At the r²SCAN+U level, triclinic Ni2CoMoO6 (space group P-1) shows a max. atomic moment of 2.60 μB, a μ0M of 0.00 T and a FM stabilisation energy against the most favourable competing order of -60.6 meV per magnetic atom. At the r²SCAN+U level, monoclinic CuNi2PtO5 (space group P2_1/m) shows a formation energy of -0.84 eV/atom. At the r²SCAN level, cubic ordered Zr0.5Ti0.5Fe2 (space group F-43m) shows a cell volume per atom of 14.1 Å^3/atom. According to r²SCAN, a (010)-oriented δ-FeAl3Si2 surface (space group Pbcn) (spin-restricted) has a work function Φ of 4.32 eV. At the r²SCAN+rVV10 level, tetragonal MnSc2HfSe6 (space group I4_1/amd) shows a cell volume per atom of 25.0 Å^3/atom. According to r²SCAN, orthorhombic LaTh2Os2Ga2 (space group Immm) has a bulk modulus of 104 GPa. According to r²SCAN+rVV10, orthorhombic ZnAl2TiS6 (space group Imma) (spin-restricted) has a density ρ of 3.22 g/cm3 and a cohesive energy of 4.53 eV/atom. According to r²SCAN with spin-orbit coupling, self-consistent, hexagonal WFe (space group P6_3/mmc) has a self-consistent r2SCAN magnetocrystalline anisotropy constant K of -19.87 MJ/m³ and an E_MCA per magnetic atom (self-consistent r2SCAN+SOC) of -3.394 meV. According to r²SCAN+U, VAsO3 (space group Pnma) has a bulk modulus of 156 GPa. At the r²SCAN level, triclinic InHf3N5 (space group P-1) shows a density ρ of 10.15 g/cm3, a decomposition energy (negative if stable) of 50 meV per atom and a cohesive energy of 6.48 eV/atom. According to r²SCAN+U, monoclinic Mg10Mn2V3O15 (space group Cm) has a bulk modulus of 169 GPa. According to r²SCAN, ScBe4C2N (space group P21/m) has a formation energy of -0.71 eV/atom. At the r²SCAN+rVV10 level, rhombohedral AgSbTe2 (space group R-3m) shows a magnetization M of 0.00 Bohr magnetons per atom. According to r²SCAN+U+rVV10, tetragonal Pb2TiO3 (space group P4mm) has a formation energy of -2.02 eV/atom. At the r²SCAN+rVV10 level, triclinic CrSiTeO7 (space group P-1) shows a calculated band gap of 0.33 eV. At the r²SCAN+U level, CuCdO2 (space group P2/c) shows a max. atomic moment of 0.65 μB, a μ0M of 0.03 T, a magnitude of the spin polarization at the Fermi level of 46 % and a FM stabilisation energy against the most favourable competing order of -44 meV per magnetic atom.